First-principles data

* Cs₂RbTlCl₄ (I4/mmm, no. 139), uniaxially strained by -2% along [001]: SCAN+rVV10 energy difference ΔE with respect to the unstrained lattice 2.798 meV atom⁻¹, applied uniaxial stress (σ > 0 for tension) -1.008 GPa
* Rb3WO3F3 (R3), +3% shear strain between [1-100] and [11-20]: PET-MAD-S 1.6 (machine-learned potential) energy difference ΔE with respect to the unstrained lattice 0.515 meV atom⁻¹, shear stress component 0.311 GPa